{"compound": "orthorhombic NbAlB₄", "space_group": "Immm", "method": "r2SCAN meta-GGA", "mean Bader basin volume (Nb) [Å³]": 11.9, "mean Bader basin volume (Al) [Å³]": 4.5, "mean Bader basin volume (B) [Å³]": 9.3}